Simulation summary

non-crystalline InGaZnO4, O atom (bonded to 3 Ga; 2.80 Å from the defect) at an O vacancy (charge 0; the missing O was bonded to 2 In, 1 Ga and 1 Zn; nearest metals Ga at 1.4 Å, In at 2.0 Å, Zn at 2.5 Å, In at 2.7 Å and Zn at 3.2 Å) | LAK on r2SCAN geometries (remark: such values missed their lab check; a learned potential made the glass) | C_Q (e²qQ/h) of ¹⁷O: 4.69 MHz